Calculated properties

At the HSE06 ΔSCF on r2SCAN geometries level, an In atom (neighbours O at 2.10, 2.17, 2.20, 2.23, 2.24 and 2.32 Å; nearest metal Zn at 2.96 Å; 2.81 Å from the defect) at interstitial H (charge +1; as a hydroxyl; nearest metals Zn at 2.4 Å, Zn at 2.5 Å, Ga at 2.6 Å, In at 2.8 Å and Zn at 2.8 Å) in a-InGaZnO₄ model prepared by cooling at 270 K/ps (remark: not checked against measurements; a learned potential made the glass; includes a lasting rearrangement of the glass; without the cell's charged background, about 0.2 eV higher per unit of positive charge) shows an E_B(In 3d) − ⟨E_B(In 3d, defect-free film)⟩ of 0.14 eV.
According to HSE06 ΔSCF on r2SCAN geometries, Zr on In's site in zinc-blende InP (F-43m) (charge +1, atom: In with 4 P at 2.55 to 2.60 Å, 4.2 Å from the defect) (remark: such values missed their lab check, which had only other elements; one k-point can split like atoms by about 0.3 eV) has an In 3d core-level shift (CLS) referenced to the ideal bulk crystal of 0.29 eV.
At the LAK ΔSCF on r2SCAN geometries level, a metal with a share of the trapped electrons at an O vacancy (charge 0) in a-In₂O₃ (remark: not checked against measurements; a learned potential made the glass; most sites may ionize in a larger cell; some sites aren't minima in HSE06; some sites include a lasting rearrangement of the glass) shows a ΔE_B(In 3d) relative to the In average in the defect-free film (mean of 21 sites where the atom is In) of -0.30 eV, a minimum In 3d core-level shift (CLS) across 21 In sites, referenced to the mean In binding energy in the defect-free film of -0.94 eV, a highest indium 3d binding-energy shift among the 21 sites occupied by indium, with that element's mean in the defect-free film taken as zero of 0.21 eV, a dispersion (1 s.d.) of indium 3d core-level shifts among the 21 such sites occupied by indium of 0.24 eV, an In 3d core-level shift (CLS) averaged over the 4 sites with 3 O as bonded neighbours and referenced to the mean In binding energy in the defect-free film of -0.51 eV and an In 3d core-level shift (CLS) averaged over the 11 sites with 4 O as bonded neighbours and referenced to the mean In binding energy in the defect-free film of -0.27 eV.
At the HSE06 ΔSCF on r2SCAN geometries level, an In atom (with a share of the trapped electrons; neighbours O at 2.22, 2.27, 2.31 and 2.62 Å; nearest metal Zn at 2.91 Å; 2.6 Å from the defect) at an O vacancy holding one H (charge -1; as H on metal; the missing O was bonded to 4 In; nearest metals In at 1.7 Å, In at 2.2 Å, In at 2.3 Å, In at 2.6 Å and In at 3.7 Å) in amorphous In-Ga-Zn-O (In:Ga:Zn = 5:1:6) (remark: not checked against measurements; a learned potential made the glass; it may ionize in a larger cell; metals trap two of the electrons, and in HSE06 such forms are almost never as stable as charge +1; without the cell's charged background, about 0.2 eV higher per unit of positive charge) shows an E_B(In 3d) − ⟨E_B(In 3d, defect-free film)⟩ of -0.78 eV.
At the r2SCAN ΔSCF level, an In atom (neighbours O at 2.13, 2.16, 2.19, 2.22 and 2.24 Å; H at 1.94 Å; nearest metal In at 3.18 Å; 1.94 Å from the defect) at an O vacancy holding two H (charge 0; as two H on metals; the missing O was bonded to 3 In and 1 Zn; nearest metals In at 2.1 Å, In at 2.2 Å, Zn at 2.3 Å, In at 3.1 Å and In at 3.2 Å) in amorphous In-Ga-Zn-O (In:Ga:Zn = 10:1:1) (remark: not checked against measurements; a learned potential made the glass) shows an E_B(In 3d) − ⟨E_B(In 3d, defect-free film)⟩ of -0.23 eV.
According to HSE06 ΔSCF, an In atom (bonded to 5 O at 2.06 to 2.20 Å; 2.6 Å from the defect's centre; 3.2 Å into the amorphous In3GaZn2O8 from the interface) at N on O's site with added H (charge +3; spin moment 1 μB; 1.8 Å into the amorphous In3GaZn2O8 from the interface) in a stack of HfO₂ on In₃GaZn₂O₈ (both amorphous) (remark: atoms' shifts narrowly missed their lab check; one small model of the interface; the mean of any spin-split line; includes a wider rearrangement of the stack; atoms move off their sites; a lower structure may be missing) has a defect-induced shift in the In 3d binding energy of the same atom of 0.78 eV.